Within RPBE//r²SCAN+rVV10, the etch step Cl2(g) → 2 Cl (each on 1 Ti) (Cl2 breaking its Cl-Cl bond) on bare C54-TiSi2(001) (1.57 nm² cell) (remark: not checked against measurements; the surface is metastable, as it has a lower form) is found to have a reaction energy (from the separated reactants to the product) of -4.98 eV.
The reaction O-H* + O-GaEt2* → (O)2GaEt* + C2H6 (later ligand exchange; following O-H* + GaEt3 → O-GaEt2* + C2H6; the grafted Ga is bonded to one O and one OH of the surface) on hydroxylated β-Ga2O3(010) with a terminal-OH coverage of 5.8 per nm² and a bridging-OH coverage of 5.8 per nm² (1.37 nm² cell) was studied in r²SCAN+rVV10 (remark: not checked against measurements), where its reaction energy (to the separated products) equals -0.19 eV, its reaction energy (to the separated products, at the best site found) equals -0.36 eV, its reaction energy (to the adsorbed products, before desorption) equals -0.58 eV and its desorption energy of the gaseous product equals 0.40 eV.
the reaction SiFI2(a) → SiI2(a) + F(a) on IrSi(011), Si termination, b < a < c axis convention was studied in RPBE//rev-vdW-DF2 (remark: not checked against measurements), where its reaction energy (each species adsorbed separately) equals -0.60 eV.
Within rev-vdW-DF2, the reaction Ir(CH2CHCH2)* + O* → Ir(CH2CHCH)* + OH* on the Ir(211) surface (remark: this method puts whole depositions too far uphill) is found to have a reaction energy (each species adsorbed separately) of -0.04 eV.
The reaction O-H* + HfCp2Me2 → O-Hf(C5H5)Me2* + CpH (HfCp2Me2 = bis(cyclopentadienyl)dimethylhafnium) on amorphous Al2O3 with 7.2 OH per 100 Å² of surface (1.11 nm² cell) was studied in optB88-vdW//r²SCAN+rVV10 (remark: not checked against measurements; one patch of a glass that a learned potential made; the slab has a lower form), where its reaction energy (from the separated reactants to the adsorbed products) equals -1.55 eV, its reaction energy (from the separated reactants to the separated products) equals -0.71 eV, its reaction energy (from the separated reactants to the separated products, with the surface annealed) equals -0.89 eV and its desorption energy of the gaseous product equals 0.85 eV.
Within r²SCAN+rVV10//rev-vdW-DF2, surface decomposition of SiFI2* to SiFI* + I* on the Si termination of NiSi2(111) (remark: not checked against measurements) is found to have a reaction energy (each species adsorbed separately) of 0.00 eV.
Within optB88-vdW//rev-vdW-DF2, dissociation of adsorbed IrCl into adsorbed Ir and adsorbed Cl on Al/Ir-terminated IrAl(110) (remark: this method puts whole depositions too far uphill) is found to have a reaction energy (each species adsorbed separately) of 0.54 eV.
Within r²SCAN on r²SCAN+rVV10 geometries, the reaction B-N + HF → B-F + H-N of one molecule with one B-N bond in amorphous sp²-BN (mean over 3 typical bonds) (remark: the same calculation in r2SCAN+rVV10 missed its lab check on reaction energies; the glass is a bond-switching model; many such bonds gave no path; at some sites the attacked bond doesn't fully break) is found to have a reaction energy (from the free gas and the empty glass, negative if favourable) of -0.59 eV.